Computed values

At the r²SCAN-L level, Ir3NiSi2 (space group Ibam, #72) (remark: doubtful: it includes the strain energy of another functional's geometry) shows an E_form of -0.46 eV per atom.